DFT results

| crystal | space group | theory | cell length a [angstrom] | expt. |
|---|---|---|---|---|
| CsCl-type LaAg | Pm-3m | revTPSS | 3.772 | a = 3.814 Å (CsCl type, polycrystal, 298 K, X-ray diffraction) |